We ran r2SCAN-D4//ωB97X-D3(BJ) on gaseous TiBr3 (name: titanium tribromide) and found that its vertical ionization potential is 8.53 eV.
When gaseous SiMe(NHMe) (name: methyl(methylamido)silicon) is calculated with ωB97M-V//ωB97X-D3(BJ) (remark: not checked against measurements), the vertical ionization potential is 8.22 eV and the AIE is 7.78 eV.
We ran PBE0-D3(BJ)//ωB97X-D3(BJ) on gaseous CClBr2 (name: dibromochloromethyl radical) (remark: not checked against measurements) and found that its vertical ionization potential is 8.28 eV, its vertical electron affinity is 0.87 eV, its AEA is 2.06 eV and its E(neutral) − E(anion) at the anion's equilibrium geometry is 3.12 eV.
We ran PBE0-D3(BJ)//ωB97X-D3(BJ) on gaseous GeOI2 (name: diiodooxogermanium) and found that its vertical ionization potential is 9.74 eV.
We ran CCSD(T)//ωB97X-D3(BJ) on gaseous Ni(OMe) (name: methoxonickel) (remark: not checked against measurements; spin-contaminated) and found that its vertical ionization potential is 7.99 eV, its AIE is 7.83 eV and its vertical electron affinity is 1.14 eV.
We ran PBE0-D3(BJ)//ωB97X-D3(BJ) on gaseous BiBr3 (name: bismuth tribromide) (remark: not checked against measurements) and found that its vertical ionization potential is 9.85 eV, its AIE is 9.58 eV, its vertical electron affinity is 1.64 eV, its AEA is 2.44 eV and its E(neutral) − E(anion) at the anion's equilibrium geometry is 3.73 eV.
When gaseous AlOBr (name: bromooxoaluminium) is calculated with ωB97M-V//ωB97X-D3(BJ) (remark: not checked against measurements), the vertical ionization potential is 9.98 eV, the AIE is 9.70 eV, the vertical electron affinity is 0.99 eV, the AEA is 1.69 eV and the E(neutral) − E(anion) at the anion's equilibrium geometry is 2.56 eV.
We ran CCSD(T)//ωB97X-D3(BJ) on gaseous NHBr (name: bromohydridonitrogen) (remark: not checked against measurements; spin-contaminated) and found that its vertical ionization potential is 10.16 eV.